DFT results

Sr7Ge2S6(001) surface in Fmm2, #42 / r2SCAN meta-GGA (remark: may be polar) / surface energy per unit area: 0.42 J m-2